DFT results

PBEsol predicts that BaSrRu2O6 (Fm-3m) has a formation enthalpy of -1.88 eV/atom.
PBE predicts that Na2LiTe3 (Cmcm) (remark: doubtful: it includes the strain energy of another functional's geometry) has a formation enthalpy of -0.70 eV/atom.
PBE+D3 predicts that As6GaIn5 (P3m1, no. 156) (remark: doubtful: it includes the strain energy of another functional's geometry) has a formation enthalpy of -0.24 eV/atom.
PBEsol predicts that Bi3InSc2 (P-6m2, no. 187) (remark: doubtful: it includes the strain energy of another functional's geometry) has a formation enthalpy of -0.32 eV/atom.
r2SCAN+rVV10 predicts that BiO6Pb2Ta (Pmm2, no. 25) has a formation enthalpy of -1.87 eV/atom.
PBEsol predicts that AlGa2N3 (P3m1, no. 156) (P3m1-type order, 33% pairs of dissimilar atoms) has a formation enthalpy of -0.92 eV/atom.
vdW-DF predicts that WPF (P-6m2) has a formation enthalpy of -0.45 eV/atom.
PBEsol predicts that rock-salt CV (Fm-3m, no. 225) has a formation enthalpy of -0.53 eV/atom. As measured, it has a formation enthalpy of -101.78 kJ/mol (298 K).
PBE gives CGeSi2 (Pm, no. 6) (remark: doubtful: it includes the strain energy of another functional's geometry) a formation enthalpy of 0.73 eV/atom.
LDA predicts that MoS8W3 (Pm, no. 6) (remark: doubtful: it includes the strain energy of another functional's geometry) has a formation enthalpy of -0.85 eV/atom.
PBE+U predicts that AgAsCoO4 (P21/c, no. 14) has a formation enthalpy of -1.35 eV/atom.
SevenNet-0 (machine-learned potential) predicts that MgO3Ti perovskite (Pnma, no. 62) has a formation enthalpy of -2.92 eV/atom. Measurements on MgO3Ti (R-3) find a formation enthalpy of -1576.2 kJ/mol.
PBEsol gives MnFe2Ge (Fm-3m) (remark: not the ground state) a formation enthalpy of -0.16 eV/atom.
r2SCAN predicts that Nb2Ti3N5 (I4/mmm) has a formation enthalpy of -1.65 eV/atom.
PET-OMat-S (machine-learned potential) gives AlGaInN3 (P63mc, no. 186) a formation enthalpy of -0.56 eV/atom.
PBE+D3(BJ) gives AgAuBr2O8 (R3m, no. 160) (remark: doubtful) a formation enthalpy of 0.43 eV/atom.